TASK run on In dangling bond (back-bonded to two As and one O) near the Al2O3/In-terminated InAs(001) interface, interface 2: InAs(001)/Al2O3, lower InAs face, cation termination, 0.5 Å into InAs (remark: one site in one model; a nearby site is lower; a lower state of another sort isn't counted; a charge may be bound only by the small cell; the same calculation in HSE06 failed its lab check on Si and SiC) finished: effective correlation energy U (charge 0) = 0.59 eV
r2SCAN run on carbon vacancy close to the interface between a SiO2 overlayer and 4H-SiC(1-100), interface 1, 2.0 Å deep in SiC (4H polytype), site with Si coordination number 4 (remark: one site in one model; the defect moves or rebonds away from this site; includes a wider rearrangement of the stack; the same calculation in HSE06 missed its lab check) finished: effective correlation energy U (charge +1) = 0.61 eV
TASK run on O interstitial near the Al2O3/4H-SiC(0001) interface, depth 5.0 Å into 4H-SiC measured from interface 2, the (000-1) C face of 4H-SiC facing Al2O3, 1 C and 2 Si bonding partners at charge +2, 3 Si at charge -2 (remark: one site in one model; the same calculation in HSE06 missed its lab check) finished: effective correlation energy U (charge +1) = 0.27 eV
TASK run on an N vacancy near the interface of Si3N4 on GaN(1-100), 0.5 Å into the GaN from interface 2, at a site bonded to 3 Ga + 1 Si (remark: one site in one model; the same calculation in HSE06 missed its lab check) finished: effective correlation energy U (charge 0) = 0.09 eV, effective correlation energy U (charge -1) = 1.82 eV, effective correlation energy U (charge -2) = -0.08 eV
TASK run on interstitial H near the interface of Al2O3 on Si(001), 0.1 Å into the Si from interface 1, the upper (001) face of Si against Al2O3, bonded to 1 O at charge +1, bonded to 1 Si at charge -1 (remark: one site in one model; the same calculation in HSE06 missed its lab check) finished: effective correlation energy U (charge 0) = 0.22 eV
HISS run on Al_Si near the SiO2/Al0.25Ga0.75N heterointerface on the polar faces, 2.4 Å into amorphous SiO2 from interface 1 (metal-polar Al0.25Ga0.75N(0001)/SiO2), site bonded to 4 O (remark: one site in one model; involves a charge at which the stack's own anions bond to each other; the same calculation in HSE06 missed its lab check) finished: effective correlation energy U (charge 0) = -0.13 eV
r2SCAN run on an O vacancy near the interface of Al2O3 on Ga-terminated GaAs(001), 4.7 Å into the amorphous Al2O3 from interface 2, the lower cation-terminated (001) face of GaAs against Al2O3, at a site bonded to 4 Al (remark: one site in one model; includes a wider rearrangement of the stack; not converged with the cell's size; a lower structure may be missing; the same calculation in HSE06 missed its lab check) finished: effective correlation energy U (charge +1) = -0.49 eV
HISS run on As on Ga's site near the interface of Al2O3 on As-terminated In0.5Ga0.5As(001), 5.4 Å into the In0.5Ga0.5As from interface 2, the lower As-terminated (001) face of In0.5Ga0.5As against Al2O3, at a site bonded to 4 As (remark: one site in one model; not converged with the cell's size; the same calculation in HSE06 missed its lab check) finished: effective correlation energy U (charge -1) = -0.36 eV
HSE06 run on O-site N in amorphous Ga-Zn mixed oxide ([Ga]:[Zn] = 1:2), oxygen position formerly bound to one gallium (1.85 Å) and three zinc atoms (2.01, 2.01, 2.10 Å) (remark: a learned potential made the glass; not checked against measurements, and a related check on crystals missed; a single hole may be bound too weakly; one site in one model; may include the glass's own relaxation) finished: effective correlation energy U = -0.29 eV
r2SCAN run on Ga vacancy near the GaN(1-100)/SiO2 interface, 6.3 Å from interface 1 on the GaN side, site with 4 N neighbors (remark: one site in one model; the same calculation in HSE06 missed its lab check) finished: effective correlation energy U (charge -1) = 0.40 eV, effective correlation energy U (charge -2) = 0.47 eV
HISS run on interstitial oxygen near the interface between HfSiO4 and Si(001), 0.5 Å deep on the Si side of interface 2, lower Si(001)/HfSiO4, 3 Si bonds at q = +2, 2 Si bonds at q = -2 (remark: one site in one model; its rebonding leaves an atom further out short of a bond; not converged with the cell's size; its depth differs with its charge; the same calculation in HSE06 missed its lab check) finished: effective correlation energy U (charge 0) = 6.86 eV
HSE06 run on As_Ga near the HfO2/GaAs(110) interface, depth 1.1 Å into GaAs from interface 2 (bottom GaAs(110)/HfO2 interface), bonded to 3 As and 1 O (remark: one site in one model; includes a wider rearrangement of the stack; the defect moves or rebonds away from this site; not converged with the cell's size; this method missed its lab check) finished: effective correlation energy U (charge -1) = -0.58 eV, effective correlation energy U (charge -2) = 0.86 eV, effective correlation energy U (charge -3) = -0.02 eV
HSE06 run on an N vacancy near the interface of Si3N4 on the polar faces of Al0.25Ga0.75N, 5.5 Å into the amorphous Si3N4 from interface 1, the metal face, (0001), of Al0.25Ga0.75N against Si3N4, at a site bonded to 3 Si (remark: one site in one model; the defect moves or rebonds away from this site; this method missed its lab check) finished: effective correlation energy U (charge 0) = -1.31 eV
HSE06 run on interstitial H near the interface of Si2N2O on Si(001), 0.5 Å into the Si from interface 1, bonded to 1 Si at charge +1, bonded to 1 Si at charge -1 (remark: one site in one model; includes a wider rearrangement of the stack; not converged with the cell's size; this method missed its lab check) finished: effective correlation energy U (charge 0) = -0.57 eV
r2SCAN run on O vacancy near the amorphous La2O3/amorphous HfO2 interface, 2.2 Å from interface 2 in a-HfO2, coordinated by 4 Hf (remark: one site in one model; the same calculation in HSE06 missed its lab check) finished: effective correlation energy U (charge 0) = 0.74 eV, effective correlation energy U (charge -1) = 0.04 eV
HISS run on interstitial O in amorphous In-Ga-Zn oxide (In:Ga:Zn = 2:1:2), at a site where it rests at charge 0 as a peroxide ion, with O bonded to Zn at 1.99 Å, Zn at 2.05 Å, and O bonded to Ga at 2.10 Å, In at 2.24 Å, Zn at 2.25 Å (remark: a learned potential made the glass; not checked against measurements, and a related check on crystals missed; a single hole may be bound too weakly; one site in one model) finished: effective correlation energy U = -1.94 eV
TASK run on H_i near the o-Hf0.5Zr0.5O2(100)/a-SiO2 interface, amorphous SiO2 layer, 6.4 Å away from interface 1, bonded to 1 oxygen when the charge is +1 and to 1 silicon when it is -1 (remark: one site in one model; the H stays a proton, with its electrons on the stack's own atoms; its depth differs with its charge; the same calculation in HSE06 missed its lab check) finished: effective correlation energy U (charge 0) = -0.45 eV
HISS run on N_O near the a-Al2O3/a-InGaZn4O7 interface, 2.3 Å from interface 1 in a-Al2O3, coordinated by 4 Al (remark: one site in one model; includes a wider rearrangement of the stack; not converged with the cell's size; its depth differs with its charge; the same calculation in HSE06 missed its lab check) finished: effective correlation energy U (charge +3) = 0.35 eV, effective correlation energy U (charge +2) = -0.63 eV, effective correlation energy U (charge +1) = 0.00 eV
HISS run on O_i near the a-HfO2/a-In2O3 interface, distance to interface 1 = 6.8 Å, in a-In2O3, local coordination 1 In + 2 O at q = +2, 4 In at q = -2 (remark: one site in one model; the defect moves or rebonds away from this site; its depth differs with its charge; the same calculation in HSE06 missed its lab check) finished: effective correlation energy U (charge +1) = -0.69 eV
HISS run on O_i near the a-Al2O3/a-In3GaZn2O8 interface, 3.6 Å into the amorphous Al2O3 from interface 1, bonded to 1 Al + 1 In + 1 O at charge +1, bonded to 3 Al at charge -2 (remark: one site in one model; not converged with the cell's size; the same calculation in HSE06 missed its lab check) finished: effective correlation energy U (charge -1) = -0.20 eV
TASK run on single nitrogen vacancy near the interface of fully strained Al0.5Ga0.5N on (0001)-oriented GaN, d = 1.6 Å from interface 1 into GaN, (0001) Ga-face of GaN abutting Al0.5Ga0.5N, NN: 4 Ga (remark: one site in one model; the same calculation in HSE06 missed its lab check) finished: effective correlation energy U (charge +2) = -0.15 eV, effective correlation energy U (charge +1) = 2.83 eV, effective correlation energy U (charge 0) = 0.04 eV
HISS run on oxygen vacancy close to the interface between amorphous SiO2 and (010) β-Ga2O3, a-SiO2 side, 0.4 Å from interface 1, local coordination 2 Ga + 1 Si (remark: one site in one model; not converged with the cell's size; the same calculation in HSE06 missed its lab check) finished: effective correlation energy U (charge +1) = -1.38 eV
r2SCAN run on interstitial hydrogen near the interface between SiO2 and Si(111), 0.1 Å from interface 1 in a-SiO2, bonded to 2 Si for q = +1 and to 1 Si for q = -1 (remark: one site in one model; its rebonding leaves an atom further out short of a bond; the same calculation in HSE06 missed its lab check) finished: effective correlation energy U (charge 0) = -0.11 eV
HISS run on interstitial O in amorphous Ga-Zn oxide (Ga:Zn = 1:5), at a site where it rests at charge 0 as a peroxide ion, with O bonded to Ga at 1.93 Å, Zn at 2.03 Å, Zn at 2.18 Å, and O bonded to Zn at 2.07 Å, Ga at 2.25 Å (remark: a learned potential made the glass; not checked against measurements, and a related check on crystals missed; a single hole may be bound too weakly; one site in one model; includes a lasting rearrangement of the glass) finished: effective correlation energy U = -0.49 eV